Calculated properties

According to DFT-LDA, the 8-formula-unit perovskite BaTiO$_3$ cell containing 1 Zn and 2 Ta in place of Ti atoms (lowest-energy config. found, stress = 0, SG Cm, pseudocubic a ≤ b ≤ c) (remark: the same calculation in r2SCAN+rVV10 missed its lab check; the cell is polar, so this may be a frozen ferroelectric's response) has a soft TO mode frequency for E ∥ a of 89 cm-1, a b-axis soft-mode frequency of 89 cm-1, a frequency of the c-polarised soft phonon of 117 cm-1, a relative contribution of the soft mode to the lattice dielectric constant along a of 0.11, a soft-mode fraction of the ionic dielectric constant along b of 0.11 and a relative contribution of the soft mode to the lattice dielectric constant along c of 0.30.